When the magnesium tin oxide MgSn2O3 (space group C2/m) is calculated with r2SCAN+D3(BJ) (remark: doubtful), the m_e* is 0.66 m₀.

We ran vdW-DF2 on HfCd intermetallic (space group P4/nmm) and found that its bulk modulus B_0 is 60 GPa.